First-principles data

Q: What does PBEsol give for CaMnS<sub>2</sub>O<sub>8</sub> (space group C2/m) (remark: without LO-TO splitting)?
A: The highest-frequency Γ mode without LO–TO splitting is 1209 cm⁻¹.

Q: What does HSE06 give for NbV<sub>2</sub>C (space group Cmcm) (remark: without LO-TO splitting)?
A: The highest-frequency Γ mode without LO–TO splitting is 581 cm⁻¹.